DFT results

- NaHg6Tl (space group P4/mmm): r2SCAN density of states at the Fermi energy including spin-orbit interaction 0.31 per eV per atom
- MgGaF$_{5}$ (space group #20): r2SCAN m$_{e}$* (DOS) 0.57 m₀, effective density of states for electrons at T = 300 K 1.1e+19 cm^-3, energy separation to the next conduction band 2.78 eV, hole effective mass m$_{h}$* 14 m₀, density-of-states mass m$_{d}$* for holes 18 m₀, N$_{v}$ at 300 K 1.8e+21 cm^-3